Calculated properties

Lu2Sn2O7 (space group Fd-3m)
functional: DD-r2SCANH with spin-orbit coupling
energy by which the lowest direct gap exceeds the band gap with the DD-r2SCANH functional: 0.00 eV

orthorhombic Se4SnSrZn (space group Ama2)
functional: DD-r2SCANH with spin-orbit coupling
energy by which the lowest direct gap exceeds the band gap with the DD-r2SCANH functional: 0.07 eV

orthorhombic AlCdSSb (space group Pca21)
functional: DD-r2SCANH with spin-orbit coupling
energy by which the lowest direct gap exceeds the band gap with the DD-r2SCANH functional: 0.00 eV

tetragonal Ga2MgN4Sn (space group I-42m)
functional: DD-r2SCANH with spin-orbit coupling
energy by which the lowest direct gap exceeds the band gap with the DD-r2SCANH functional: 0.00 eV